Calculated properties

When V<sub>Si</sub>-V<sub>C</sub> in 4H-SiC (4H polytype, charge 0, spin 1, on the hexagonal site of Si and the quasi-cubic site of C, about Cs symmetry, nucleus: C with 4 Si at 1.88 to 1.91 Å, 2.97 Å from the atom with the most spin, mean of 2 alike) is calculated with HSE06 (remark: the ground state is unsure), the principal ¹³C hyperfine value (smallest in size) is 4.85 MHz, the principal ¹³C hyperfine value (middle in size) is 4.97 MHz, the principal ¹³C hyperfine value (largest in size) is 9.55 MHz and the core-polarization part of the isotropic ¹³C hyperfine coupling is -1.45 MHz.
When C<sub>i</sub> in cubic diamond (C) (charge -1, spin 1/2, about C2v symmetry, nucleus: C with 4 C at 1.41 to 1.58 Å, 1.41 Å from the atom with the most spin, mean of 2 alike) is calculated with HSE06, the principal ¹³C hyperfine value (smallest in size) is -23.1 MHz, the principal ¹³C hyperfine value (middle in size) is -24.2 MHz, the principal ¹³C hyperfine value (largest in size) is -27.4 MHz and the core-polarization part of the isotropic ¹³C hyperfine coupling is 3.60 MHz.